Simulation summary

crystal	symmetry	theory	result
Cr4NiSe8Zn	F-43m	DFT (r2SCAN)	local magnetic moment on Ni -1.31 Bohr magnetons; local magnetic moment on Cr 2.87 Bohr magnetons
Cu3O2(AsF6)	C2/m	r2SCAN+U+rVV10	EFG Vzz (As) 3.19 ×10²¹ V/m²; arsenic electric field gradient (EFG) asymmetry parameter 0.16; magnitude of the As quadrupole coupling constant 24.0 MHz; highest As NQR frequency 12.1 MHz; EFG Vzz (O) -7.12 ×10²¹ V/m²; oxygen electric field gradient (EFG) asymmetry parameter 0.25
Ag2Cl6HMn	Pnnm	r2SCAN+U	n(Ag 4d) per atom summed over filled states 9.9; centre of gravity of the occupied Ag 4d states with respect to the top of the valence band -1.97 eV; n(Mn 3d) per atom summed over filled states 5.1; centre of gravity of the occupied Mn 3d states with respect to the top of the valence band -4.31 eV; n(H 1s) per atom summed over filled states 0.5; centre of gravity of the occupied H 1s states with respect to the top of the valence band -6.39 eV
BRu2Zn	Cmcm	DFT (r2SCAN)	g(EF) 0.44 per eV per atom